Simulation summary

Compound & Space group & System & Functional & Remark & Result \\
\hline
ZrSi2CGe2 & Imm2 & - & BEEF-vdW & - & volume 19.2 Å³ per atom \\
Sr3PBr3 & Pm-3m, cubic & - & DFT-r2SCAN & without LO-TO splitting & top optical phonon 195 cm⁻¹ \\
PbGeSi6 & Amm2 & - & GFN1-xTB (tight binding) & - & lowest optical phonon at the zone centre (negative if imaginary) 24.77 cm⁻¹ \\
HgHf5 & P4/mmm, tetragonal & - & DFT-HSE06 & - & elastic constant C33 152.5 GPa; elastic constant C44 97.49 GPa; Poisson's ratio (Hill average) 0.275; longitudinal speed of sound in a polycrystal 3.748 km/s; transverse speed of sound in a polycrystal 2.089 km/s; elastic Debye temperature 246.0 K \\
InNa3Cl6 & R-3, rhombohedral & - & DFT-PBEsol & - & elastic constant C44 11.57 GPa; Poisson's ratio (Hill average) 0.310; longitudinal speed of sound in a polycrystal 3.672 km/s; transverse speed of sound in a polycrystal 1.929 km/s; elastic Debye temperature 219.0 K \\
PdSeO4 & C2/c, monoclinic & using the PdSO4 cell parameters & DFT-HSE06 & - & calculated smallest direct gap 3.504 eV \\
half-Heusler PtMgSb & - & - & DFT-PBEsol & - & bulk modulus 103 GPa \\
ordered HfS1.5Se0.5 & Pm, monoclinic & - & rVV10 & without LO-TO splitting & top optical phonon 311 cm⁻¹ \\
InBiSe3 & R3m, rhombohedral & - & r²SCAN+rVV10 & - & energy of formation -0.55 eV per atom \\
Al3InN2As2 & P3m1, trigonal & shear strain of +3.6% between the [1-100] and [11-20] directions & DFT-r2SCAN & - & lowest optical phonon at the zone centre (negative if imaginary) 58.65 cm⁻¹ \\
Al6NP4As & P3m1 & - & DFT-HSE06 & - & mean electron mass 0.27 electron masses \\
Nb2MoO8 & P1 & - & DFT-r2SCAN & - & calculated band gap 2.33 eV \\